Crystal & Symmetry & Case & Theory & Computed energy gap [eV] \\
\hline
tetragonal yttrium gallium nitride (YGaN$_2$) & I$\bar{4}$2d & - & HSE12 & 3.92 \\
Mg2Hg2S3Se & R3m & -1% biaxial strain in the (11-20) plane & HSE06 & 1.11 \\
trigonal Hf$_2$SnS$_2$Se$_4$ & P3m1 & biaxial ε$_∥$ = +1.5%, (0001) plane & HSE06+D3(BJ) & 1.10 \\
rhombohedral VSiC$_2$ & R3m & - & HSE06 & 0.00 \\
monoclinic vanadium niobium tungsten carbide (VNbW$_2$C$_2$) & Pm & - & HISS & 0.00 \\
CaHN & Ama2 & - & HSE06 & 3.61 \\
cubic strontium calcium oxide (SrCa$_3$O$_4$) & Pm$\bar{3}$m & - & PBEsol & 3.23 \\
trigonal Nb$_4$Ta$_3$Mo$_2$ intermetallic & P$\bar{3}$m1 & - & HISS+SOC & 0.00 \\
tetragonal BaRhGeSi$_2$ & I4mm & - & HSE06 & 0.00 \\
monoclinic TiTaAl$_6$ intermetallic & C2/m & - & HSE06 & 0.00 \\
hexagonal RbIF$_2$ & P6$_3$/mmc & at the lattice parameters of CsIF$_2$ & HSE06 & 3.70 \\
Cs4Si2AsP3 & Cm & - & r²SCAN+D4 & 1.57 \\